DFT results

m-hafnium oxide, missing Hf atom (V_Hf), charge -3, spin 1/2, about C1 symmetry, nucleus: Hf with 7 O at 1.91 to 2.30 Å, 2.09 Å from the atom with the most spin; HSE (remark: this charge is never the stable one; the isotropic part lacks core polarization); isotropic hyperfine coupling constant of ¹⁷⁷Hf: -19.3 MHz; ¹⁷⁷Hf dipolar HFC A_dip (A∥ = A_iso + 2A_dip): 1.14 MHz